Computed values

compound & space group & case & functional & remark & result \\
\hline
monoclinic hafnium oxide & P2$_{1}$/c & substitutional Ta on the Hf site adjacent to substitutional Ba on the Hf site, total magnetic moment 0 μB for q = -1 and 1 μB for q = -2 & DD-r2SCAN & such values missed their lab check & relaxation energy (charge -1, from the geometry of charge -2) 1.01 eV; Huang Rhys factor (charge -1, from the geometry of charge -2) 28; effective phonon energy (charge -1, along the -1/-2 configuration coordinate) 30 meV; relaxation energy (charge -2, from the geometry of charge -1) 0.98 eV; Huang Rhys factor (charge -2, from the geometry of charge -1) 27; effective phonon energy (charge -2, along the -1/-2 configuration coordinate) 29 meV \\
4H-silicon carbide & P6$_{3}$mc & Si vacancy adjacent to substitutional Sc on the Si site, both on k sites of Si, spin moment 1 μB in charge state 0 and 2 μB in charge state -1 & HSE06 hybrid DFT & the same atoms are lower as another defect; the spin is unsure; may be a broken-symmetry spin state; such values missed their lab check & relaxation energy (charge 0, from the geometry of charge -1) 0.44 eV; Huang Rhys factor (charge 0, from the geometry of charge -1) 6.5; effective phonon energy (charge 0, along the 0/-1 configuration coordinate) 60 meV; relaxation energy (charge -1, from the geometry of charge 0) 0.37 eV; Huang Rhys factor (charge -1, from the geometry of charge 0) 5.9; effective phonon energy (charge -1, along the 0/-1 configuration coordinate) 54 meV \\